Simulation summary

BaCa4Se5 in C2/m by HSE -> ε_inf 4.97, RI 2.23, optical anisotropy Δn 0.008, electronic zero-frequency reflectivity R(0) 0.145, αe 37.8 Å³ per formula unit
In2TeS2 in I4_1md by r2SCAN and r2SCAN+rVV10 -> ε_inf 5.53, ionic dielectric constant ε_ion 2.78, RI 2.35, optical anisotropy Δn 0.063, electronic zero-frequency reflectivity R(0) 0.163, αe 22.3 Å³ per formula unit
LiSrSb in Pnma by r2SCAN and r2SCAN+rVV10 -> ε_inf 8.54, ionic dielectric constant ε_ion 7.67, RI 2.92, optical anisotropy Δn 0.047, electronic zero-frequency reflectivity R(0) 0.240, αe 13.9 Å³ per formula unit
LaMg2TaN4 in Pmn2_1 by HSE -> ε_inf 5.16, RI 2.27, optical anisotropy Δn 0.122, electronic zero-frequency reflectivity R(0) 0.151, αe 16.7 Å³ per formula unit